DFT results

1. triclinic Li6Mn2O5F2 (P1): r2SCAN+U mean Bader basin volume (Li) 3.0 Å³, mean Bader basin volume (Mn) 8.1 Å³, mean Bader basin volume (O) 15.3 Å³, mean Bader basin volume (F) 13.8 Å³
2. monoclinic Ir3Te4Se2 (C2/m): r²SCAN volume 23.1 Å³ per atom
3. rhombohedral Fe3ZnC (R-3m): r²SCAN electrons per atom (filled shells, Fe 3d) 6.7, band centre from the Fermi level (filled shells, Fe 3d) -2.91 eV, electrons per atom (filled shells, Zn 3d) 10, band centre from the Fermi level (filled shells, Zn 3d) -7.28 eV, electrons per atom (filled shells, C 2p) 3.7, band centre from the Fermi level (filled shells, C 2p) -5.28 eV
4. triclinic C10H13ClN3O3P (P-1): HSE06 calculated least direct gap 4.16 eV, calculated band gap with spin-orbit coupling 4.14 eV